{"formula": "Tb5Te7", "sg": "C2/m", "xc": "r²SCAN+rVV10", "remark": "4f moments left out", "total magnetic moment per atom [Bohr magnetons per atom]": 0.0}
{"formula": "trigonal Sc3N2S", "sg": "P-3m1, trigonal", "xc": "r²SCAN+rVV10", "enthalpy of formation [eV per atom]": -2.2}
{"formula": "orthorhombic BeGeN2", "sg": "Pna2_1, orthorhombic", "xc": "AMSET without the carriers' screening of phonons (r²SCAN's bands fitted to HSE06's, with spin-orbit coupling)", "hole mobility at 900 K (AMSET) [cm²/(V s)]": 5, "maximum p-type power factor at 900 K from AMSET [μW/(cm K²)]": 13.9, "AMSET thermopower at 900 K for 10¹⁹ cm⁻³ hole doping [μV/K]": 519, "p-type zT_max at 900 K for an assumed κ_lat": 0.75, "μh (AMSET, 900 K, second-best axis) [cm²/(V s)]": 5, "intrinsic hole–polar-phonon scattering rate at 900 K [per ps]": 238.1}
{"formula": "tetragonal beryllium arsenide (BeAs2)", "sg": "I4_122, tetragonal", "xc": "HSE06", "theoretical bandgap energy [eV]": 1.5}
{"formula": "tetragonal magnesium mercury selenide (Mg3Hg2Se5)", "sg": "I-4m2, tetragonal", "xc": "r²SCAN+rVV10, without spin-orbit coupling, over all directions", "me* [m_e]": 0.16}
{"formula": "cubic mercury cadmium sulfide (HgCd3S4)", "sg": "P-43m, cubic", "xc": "HSE06", "mean atomic volume [Å3/atom]": 26}
{"formula": "tetragonal Ag2CdGeTe4", "sg": "I-42m, tetragonal", "xc": "r2SCAN", "enthalpy of formation [eV per atom]": -0.2}
{"formula": "tetragonal Na-In-Ga compound NaIn2Ga", "sg": "P4/mmm, tetragonal", "xc": "PBEsol", "shear modulus [GPa]": 15, "Young modulus [GPa]": 40}
{"formula": "rhombohedral samarium molybdenum sulfide (SmMo6S8)", "sg": "R-3, rhombohedral", "case": "(10-11) surface plane", "xc": "r2SCAN", "remark": "perhaps lowered by a distortion", "surface energy per unit area [J/m²]": 0.7}
{"formula": "tetragonal thulium iron silicide (TmFe2Si2)", "sg": "I4/mmm, tetragonal", "xc": "r²SCAN+DMFT at 600 K with a fixed double counting", "remark": "4f levels left out", "daylight transmittance of a 10 nm film of the metal from dynamical mean-field theory [%]": 28, "paramagnetic gap from the DMFT optics calculation [eV]": 0.0, "ratio of DMFT to DFT optical spectral weight up to 0.5 eV [%]": 75, "absorption coefficient at a wavelength of 5000 nm from dynamical mean-field theory [per μm]": 28.6, "reflectivity at 5000 nm (DMFT) [%]": 85, "solar absorptance αs of a planar surface (DMFT) [%]": 45.6}
{"formula": "calcium ferrite-type magnesium aluminium oxide", "xc": "Boltzmann equation in the hybrid HSE06", "proportion of lattice thermal conductivity due to interband phonon tunnelling at room temperature (Boltzmann transport, HSE06) [%]": 11.89, "κph anisotropy ratio (max/min, 300 K, HSE06-BTE)": 2.71, "HSE06 lattice thermal conductivity along the least conductive direction at room temperature [W/(m·K)]": 5.71, "mean relative phonon linewidth at room temperature (BTE, HSE06) [%]": 1.96, "average κL at room temperature (HSE06, BTE) [W/(m·K)]": 9.05, "observed": "MgAl2O4 (spinel, Fd-3m): thermal conductivity 15.1 W/(m K) (ceramic)"}
{"formula": "rhombohedral bismuth indium sulfide (Bi3InS6)", "sg": "R3m, rhombohedral", "case": "start: r²SCAN", "xc": "GW (G0W0 from r²SCAN)", "theoretical bandgap energy [eV]": 1.5}
{"formula": "orthorhombic tricalcium divanadate", "sg": "Cmce, orthorhombic", "xc": "r²SCAN0", "static dielectric constant": 9, "observed": "Ca3V2O8 (trigonal, R3c): static permittivity 10.67 (single crystal, along c, 293 K, at 10 MHz)"}
{"formula": "murdochite-type Ni6MnO8", "sg": "Fm-3m, cubic", "xc": "HSE06", "theoretical smallest direct band-gap energy Eg,dir [eV]": 3.67}
{"formula": "Hf3SnO8", "sg": "P-1", "case": "(110) surface", "xc": "r2SCAN", "surface energy per unit area [J/m²]": 1.3}
{"formula": "monoclinic thallium copper selenide (TlCu2Se3)", "sg": "Cc, monoclinic", "xc": "HSE06", "theoretical bandgap energy [eV]": 0.0}
{"formula": "tetragonal gallium molybdenum oxide (GaMoO4)", "sg": "I4_1md, tetragonal", "xc": "r²SCAN+U", "crystal density [g/cc]": 5.99, "energy relative to the most stable decomposition products [meV per atom]": 20}
{"formula": "SrZn2As2", "sg": "P-3m1", "xc": "ensemble Monte Carlo (on r²SCAN's valleys corrected by HSE06)", "remark": "with couplings borrowed from higher states", "electron drift velocity reduction from E_peak to 2E_peak [%]": 13, "peak electron drift velocity [10⁷ cm/s]": 1.09, "electric field to reach 90% of the maximum electron drift velocity [kV/cm]": 18, "μe along the field (Monte Carlo) [cm²/(V s)]": 720, "average electron energy at 100 kV/cm [eV]": 0.430, "average electron transit velocity for the first 50 nm traveled in a 100 kV/cm field [10⁷ cm/s]": 1.45}
{"formula": "trigonal lithium zirconium telluride (LiZr3Te6)", "sg": "P-3m1, trigonal", "xc": "r²SCAN+rVV10, from the Fermi surface", "mean plasma frequency [eV]": 2.51}
{"formula": "orthorhombic Ba-Ca-Sn compound BaCaSn", "sg": "Pnma, orthorhombic", "xc": "AMSET without the carriers' screening of phonons (r²SCAN's bands fitted to HSE06's, with spin-orbit coupling)", "hole mobility at 900 K (AMSET) [cm²/(V s)]": 4, "maximum p-type power factor at 900 K from AMSET [μW/(cm K²)]": 5.6, "AMSET thermopower at 900 K for 10¹⁹ cm⁻³ hole doping [μV/K]": 125, "p-type zT_max at 900 K for an assumed κ_lat": 0.42, "μh (AMSET, 900 K, second-best axis) [cm²/(V s)]": 6, "intrinsic hole–polar-phonon scattering rate at 900 K [per ps]": 310.1}
{"formula": "NaTaN2", "sg": "Fd-3m", "xc": "r²SCAN+rVV10", "enthalpy of formation [eV per atom]": -1.1}
{"formula": "triclinic thallium palladium fluoride (TlPdF6)", "sg": "P-1, triclinic", "xc": "r²SCAN+rVV10", "crystal density [g/cc]": 6.47, "energy relative to the most stable decomposition products [meV per atom]": 58, "cohesive energy of the solid [eV per atom]": 3.24}
{"formula": "orthorhombic strontium yttrium copper sulfide (SrYCuS3)", "sg": "Pnma, orthorhombic", "case": "wavelength: 220, thickness: 2000, diameter: 50, bias: 3, gap: HSE06, bands: semilocal", "xc": "AMSET (on r²SCAN's bands)", "electron mobility in the photodiode [cm²/(V s)]": 25.4, "μp in the photodiode [cm²/(V s)]": 10.5}
{"formula": "trigonal NaInP2Se6 (0001) surface", "sg": "P-31c, trigonal", "xc": "r2SCAN", "E_vac − E_VBM [eV]": 6.2}